DFT results

[PBE+rVV10L] CaZrSb2 (space group R-3m), (11-20) surface, 8.4 Å film: valence band maximum below the vacuum level = 4.06 eV
[HSE06@PBE] rutile germanium dioxide, (100)-oriented surface, slab thickness = 9.0 Å: valence band maximum below the vacuum level = 9.77 eV
[PBE+D3] BiSb3Te6 (space group Cm), sheet, 2 layers: valence band maximum below the vacuum level = 4.66 eV
[DFT-PBE] monoclinic AlGa3P3As (space group Cm), (010)-oriented surface, slab thickness = 3.9 Å: valence band maximum below the vacuum level = 5.61 eV
[DFT-PBE] orthorhombic Nb3N5 (space group Cmcm), (001)-oriented surface, slab thickness = 5.2 Å: valence band maximum below the vacuum level = 5.39 eV
[DFT-HSE06] InAlPAs (space group R3m), (11-20) surface, 6.2 Å film: valence band maximum below the vacuum level = 5.68 eV
[DFT-r2SCAN] SnSeS, (110) film, about 8 Å thick ({100} on the underlying cubic axes), with Te for the outermost S: valence band maximum below the vacuum level = 5.54 eV
[HSE06@PBE] Al4TeSeS2, neutral Se vacancy in a sheet, 32-atom cell (remark: doubtful): valence band maximum below the vacuum level = 5.66 eV
[vdW-DF2] MgSiO3, (100) film, about 10 Å thick (on the ordered crystal's own axes), with Sn for the outermost Si: valence band maximum below the vacuum level = 6.71 eV
[r2SCAN+D3(BJ)] rhombohedral Zn2Cd3S3Se2 (space group R3m), (11-20)-oriented surface, slab thickness = 4.0 Å: valence band maximum below the vacuum level = 6.18 eV
[PBE+D4] monoclinic AlCl3 (aluminum chloride) (space group C2/m), two-dimensional structure, 1 ML: valence band maximum below the vacuum level = 8.01 eV
[DFT-PBE] trigonal In2NP (space group P3m1), (11-20)-oriented surface, slab thickness = 9.7 Å: valence band maximum below the vacuum level = 5.06 eV
[DFT-PBE] Ti2Se3S, two-dimensional structure: valence band maximum below the vacuum level = 6.15 eV
[rVV10] In2SeS (space group P63mc), sheet, 2 layers (remark: doubtful): valence band maximum below the vacuum level = 6.19 eV
[DFT-r2SCAN] alpha-magnesium hydride, (001)-oriented surface, slab thickness = 6.0 Å: valence band maximum below the vacuum level = 5.95 eV
[PBE+D3(BJ)] trigonal GaInSe2 (space group P-3m1), two-dimensional structure, 2 monolayers: valence band maximum below the vacuum level = 5.69 eV